Computed values

crystal  space group  theory  computed E_gap [eV]
Ca2CrN3  C2/c  r²SCAN  0.08